Simulation summary

Ca₃Al₂Ge₃O₁₂ garnet, evaluated at temperature T = 300 K by r²SCAN → κL 11 W m⁻¹ K⁻¹, κ_lat (grain size 100 nm) 5.6 W m⁻¹ K⁻¹, phononic thermal diffusivity 3.9 mm²/s
Cu₃Mo₂O₉ (space group P1̄), evaluated at temperature T = 300 K by r²SCAN → κL 1.4 W m⁻¹ K⁻¹, monoisotopic lattice thermal conductivity 1.4 W m⁻¹ K⁻¹, κ_lat (grain size 100 nm) 1.3 W m⁻¹ K⁻¹, phononic thermal diffusivity 0.59 mm²/s, specific-heat-weighted anharmonic phonon linewidth in percent of frequency 4.0
RbBe₂F₅ (space group C2), evaluated at temperature T = 300 K by r²SCAN → lattice thermal conductivity κL in the a direction 2.4 W m⁻¹ K⁻¹, κ_lat (b axis) 2.3 W m⁻¹ K⁻¹, κL along c 0.89 W m⁻¹ K⁻¹
KSbB₂O₆ (space group Cc), evaluated at temperature T = 300 K by r²SCAN → lattice thermal conductivity κL in the a direction 2.3 W m⁻¹ K⁻¹, κ_lat (b axis) 2.2 W m⁻¹ K⁻¹, κL along c 3.8 W m⁻¹ K⁻¹
SrTc₂O₈ (space group R3̄), evaluated at temperature T = 300 K by r²SCAN → κL 1.5 W m⁻¹ K⁻¹, κ_lat (grain size 100 nm) 1.3 W m⁻¹ K⁻¹, phononic thermal diffusivity 0.78 mm²/s, specific-heat-weighted anharmonic phonon linewidth in percent of frequency 3.6
BaGaSnH (space group P3m1), evaluated at temperature T = 600 K by r²SCAN → lattice thermal conductivity κL in the a direction 3.5 W m⁻¹ K⁻¹, κ_lat (b axis) 3.5 W m⁻¹ K⁻¹
Y₃VO₅(OH)₃ (space group P2₁/m), evaluated at temperature T = 300 K by r2SCAN+U → κL 3.9 W m⁻¹ K⁻¹, monoisotopic lattice thermal conductivity 3.9 W m⁻¹ K⁻¹, κ_lat (grain size 100 nm) 2.8 W m⁻¹ K⁻¹, phononic thermal diffusivity 1.5 mm²/s, specific-heat-weighted anharmonic phonon linewidth in percent of frequency 2.7
sodium yttrium diphosphate (NaYP₂O₇) (space group P2₁), evaluated at temperature T = 300 K by r²SCAN → lattice thermal conductivity κL in the a direction 1.5 W m⁻¹ K⁻¹, κ_lat (b axis) 1.3 W m⁻¹ K⁻¹, κL along c 1.1 W m⁻¹ K⁻¹
SnSbO₄ (space group Cmmm), evaluated at temperature T = 300 K by r²SCAN → lattice thermal conductivity κL in the a direction 6.6 W m⁻¹ K⁻¹, κ_lat (b axis) 6.1 W m⁻¹ K⁻¹, κL along c 9.2 W m⁻¹ K⁻¹
YBO₂Te (space group Cmc2₁), evaluated at temperature T = 300 K by r²SCAN → lattice thermal conductivity κL in the a direction 6.2 W m⁻¹ K⁻¹, κL along c 11 W m⁻¹ K⁻¹
SrMo₃O₆(PO₄)₂ (space group P2₁/m), evaluated at temperature T = 600 K by r2SCAN+U → κL 1.3 W m⁻¹ K⁻¹, monoisotopic lattice thermal conductivity 1.3 W m⁻¹ K⁻¹, phononic thermal diffusivity 0.48 mm²/s, specific-heat-weighted anharmonic phonon linewidth in percent of frequency 4.5
Zn2(BO3)(OH) (space group P21), at 300 K by r²SCAN → lattice thermal conductivity κL in the a direction 4.9 W m⁻¹ K⁻¹, κ_lat (b axis) 6.9 W m⁻¹ K⁻¹, κL along c 3.2 W m⁻¹ K⁻¹
Na₄OsH₆ (space group R3̄c), evaluated at temperature T = 300 K by r²SCAN → κL 2.8 W m⁻¹ K⁻¹, phononic thermal diffusivity 1.4 mm²/s, specific-heat-weighted anharmonic phonon linewidth in percent of frequency 3.4
Mn(SeO₄)₂ (space group C2/m), evaluated at temperature T = 300 K by r2SCAN+rVV10 → κL 2.8 W m⁻¹ K⁻¹, monoisotopic lattice thermal conductivity 2.8 W m⁻¹ K⁻¹, κ_lat (grain size 100 nm) 2.5 W m⁻¹ K⁻¹, phononic thermal diffusivity 1.3 mm²/s, specific-heat-weighted anharmonic phonon linewidth in percent of frequency 2.6
BeSeO₃·H₂O (space group P2₁2₁2₁), evaluated at temperature T = 300 K by r²SCAN → lattice thermal conductivity κL in the a direction 1.8 W m⁻¹ K⁻¹, κ_lat (b axis) 2.9 W m⁻¹ K⁻¹, κL along c 2.9 W m⁻¹ K⁻¹
α-disodium disilicate, evaluated at temperature T = 300 K by r²SCAN → κL 3.6 W m⁻¹ K⁻¹, monoisotopic lattice thermal conductivity 3.6 W m⁻¹ K⁻¹, κ_lat (grain size 100 nm) 2.9 W m⁻¹ K⁻¹, phononic thermal diffusivity 1.7 mm²/s, specific-heat-weighted anharmonic phonon linewidth in percent of frequency 2.9
BaPt(PO₄)₂ (space group C2/m), evaluated at temperature T = 300 K by r²SCAN → lattice thermal conductivity κL in the a direction 2.6 W m⁻¹ K⁻¹, κ_lat (b axis) 4.3 W m⁻¹ K⁻¹, κL along c 2.1 W m⁻¹ K⁻¹
KV(SO4)2 (space group C2/m), at 300 K by r2SCAN+U → lattice thermal conductivity κL in the a direction 2.0 W m⁻¹ K⁻¹, κ_lat (b axis) 3.2 W m⁻¹ K⁻¹, κL along c 0.84 W m⁻¹ K⁻¹
RbLu(SO₄)₂ (space group P2/c), evaluated at temperature T = 600 K by r²SCAN → κ_lat (b axis) 1.2 W m⁻¹ K⁻¹
calcium hydrogen difluoride (Ca(HF₂)₂) (space group Fddd), evaluated at temperature T = 300 K by r²SCAN → κL 3.2 W m⁻¹ K⁻¹, monoisotopic lattice thermal conductivity 3.2 W m⁻¹ K⁻¹, κ_lat (grain size 100 nm) 2.8 W m⁻¹ K⁻¹, phononic thermal diffusivity 1.3 mm²/s, specific-heat-weighted anharmonic phonon linewidth in percent of frequency 5.9
BaPd(PO₄)₂ (space group C2/m), evaluated at temperature T = 300 K by r²SCAN → κL 2.8 W m⁻¹ K⁻¹, monoisotopic lattice thermal conductivity 2.8 W m⁻¹ K⁻¹, κ_lat (grain size 100 nm) 2.3 W m⁻¹ K⁻¹, phononic thermal diffusivity 1.3 mm²/s, specific-heat-weighted anharmonic phonon linewidth in percent of frequency 2.8
Ca3Ga2Si3O12 (space group Ia-3d), at 600 K by r²SCAN → κL 4.4 W m⁻¹ K⁻¹, κ_lat (grain size 100 nm) 3.5 W m⁻¹ K⁻¹, phononic thermal diffusivity 1.3 mm²/s
Ca4(CN2)N2 (space group Pnma), at 300 K by r²SCAN → lattice thermal conductivity κL in the a direction 2.1 W m⁻¹ K⁻¹, κ_lat (b axis) 6.2 W m⁻¹ K⁻¹, κL along c 1.9 W m⁻¹ K⁻¹
KAlP₄O₁₂ (space group C2/m), evaluated at temperature T = 600 K by r²SCAN → lattice thermal conductivity κL in the a direction 1.7 W m⁻¹ K⁻¹, κL along c 1.7 W m⁻¹ K⁻¹